| Formula | Space group | System | Method | Remark | Workfunction [eV] |
|---|---|---|---|---|---|
| MoNiCu2 | P4mm | (110)-oriented surface, slab thickness = 9.1 Å | MS-PBEl | - | 4.30 |
| Co3CuAl4 | P4/mmm | (110) surface, 10.0 Å film | GGA-PBEsol | - | 4.89 |
| MoCu | P4/mmm | (110)-oriented surface, slab thickness = 5.4 Å | optB86b-vdW | - | 4.44 |
| Fe4Co3 | R-3m | (10-11)-oriented surface, slab thickness = 10.1 Å | r²SCAN | - | 4.12 |
| Ti3Ga | - | film, in (111) orientation,, with a thickness of about 9 Å | vdW-DF-cx | - | 3.98 |
| BeOsSi | I4mm | (110)-oriented surface, slab thickness = 10.5 Å | HSE | doubtful: the k-mesh, or the interpolation on it, may be too coarse | 4.48 |
| Ca3YHf2As6 | C2/m | (010)-oriented surface, slab thickness = 11.9 Å | HSEsol | - | 4.75 |
| ScTi2Zn6 | P6/mmm | (10-10)-oriented surface, slab thickness = 6.4 Å | HSE | - | 4.59 |
| SrMg5In2 | Immm | (010)-oriented surface, slab thickness = 13.0 Å | TM | - | 3.51 |
| Hf5CN4 | C2/m | (100)-oriented surface, slab thickness = 18.5 Å | GGA-PBEsol | - | 3.96 |
| CoSn8 | P-62m | (10-10)-oriented surface, slab thickness = 13.9 Å | r²SCAN | - | 4.35 |
| TiMoC | - | film, in (110) orientation,, ~8 Å thick, outermost Ti replaced by V | r²SCAN | - | 3.79 |
| CaIn2SnBi2 | Pmc21 | (010) surface, 10.7 Å film | HSE | - | 2.56 |
| TaW | P-1 | (001)-oriented surface, slab thickness = 9.1 Å | GGA-PBEsol | - | 4.80 |
| TaMnPt2 | I4/mmm | (100)-oriented surface, slab thickness = 7.7 Å | DFT-LDA | - | 4.91 |
| Ca2MgPt2 | - | film, in (100) orientation,, with a thickness of about 9 Å | GGA-PBEsol | - | 3.30 |
| Ni3Cu | R-3m | (11-20)-oriented surface, slab thickness = 7.4 Å | GGA-PBEsol | - | 4.54 |
| CoNi2Si6 | C2/m | (100)-oriented surface, slab thickness = 7.6 Å | r2SCAN+rVV10 | - | 5.03 |
| HfTaNb2S8 | C2/m | sheet, 1 layer | rVV10 | - | 5.62 |
| TaNb2VC2 | P3m1 | (11-20)-oriented surface, slab thickness = 7.7 Å | HSE | - | 3.35 |
| Hf3Se | Cmcm | (010)-oriented surface, slab thickness = 10.2 Å | r²SCAN | - | 3.79 |
| NbSn2S6 | - | Sb_Sn defect in a sheet, 1 out of 8 | HSEsol+SOC | doubtful | 6.17 |
| Mg2Pd4Sn3 | - | film, in (001) orientation,, ~9 Å thick ({0001} of the parent hexagonal lattice), outermost Sn replaced by Si | r²SCAN | doubtful | 4.98 |
| BiTeS | C2/m | (110)-oriented surface, slab thickness = 16.4 Å | HSE | - | 4.45 |